Simulation summary

* intermetallic TaNi2Al3 (space group #123), (110) face, 4.0 Å slab: hybrid DFT (HSE06) (remark: doubtful: it includes the strain energy of another functional's geometry) surface energy 1.92 J/m²
* intermetallic La2PdZn (space group #11), (110) face, 10.6 Å slab: BLYP (remark: doubtful: it includes the strain energy of another functional's geometry) surface energy 0.70 J/m²
* Sc2ZrN3 (space group Immm), (001) surface, 9.5 Å film: r2SCAN+D3(BJ) surface energy 3.18 J/m²
* intermetallic Y4ZnGa3 (space group #44), (010) face, 6.4 Å slab: hybrid DFT (HSE06) (remark: doubtful: it includes the strain energy of another functional's geometry) surface energy 1.35 J/m²
* YCoGe2 (yttrium cobalt germanide) (space group #63), (100) face, 4.1 Å slab: SG4 (remark: doubtful: it includes the strain energy of another functional's geometry) surface energy 1.40 J/m²
* intermetallic GdCuGa3 (space group #107), (100) face, 4.1 Å slab: hybrid DFT (HSE06) (remark: doubtful: it includes the strain energy of another functional's geometry) surface energy 1.13 J/m²
* Ba2MgP2 (barium magnesium phosphide) (space group #36), (100) face, 6.6 Å slab: hybrid DFT (HSE06) surface energy 0.89 J/m²
* Mg2IrSi2 (magnesium iridium silicide) (space group #127), (100) face, 6.2 Å slab: MACE-MPA-0 (machine-learned potential) surface energy 1.12 J/m²
* Pd2NiTe6 (palladium nickel telluride) (space group #162), (10-10) face, 11.9 Å slab: hybrid DFT (HSE06) (remark: doubtful: it includes the strain energy of another functional's geometry) surface energy 0.54 J/m²
* ScSeS (space group #2), (100) face, 11.2 Å slab: DFT (PBEsol) surface energy 0.67 J/m²
* dimagnesium silicide (Mg2Si) (space group #129), (100) face, 8.3 Å slab: DFT (r2SCAN) surface energy 0.77 J/m²
* LaPdAs (lanthanum palladium arsenide) (space group #194), (11-20) face, 4.4 Å slab: DFT (PBEsol) surface energy 1.23 J/m²